Simulation summary

Pt10As3Te17 in #2 by r2SCAN => E_f -0.40 eV per atom